Simulation summary

rhombohedral CoAl(BO3)2 [No. 155], no spin
functional: r²SCAN
E_form: -2.42 eV/atom